Simulation summary

PBEsol+DMFT run on HfCo₂Si₂ (space group I4/mmm) finished: maximum long-time d-shell magnetic moment in the paramagnetic phase = 0.127 μB, largest equal-time local magnetic moment of any d shell = 1.348 μB, ratio of the quasiparticle effective mass to the band mass = 1.233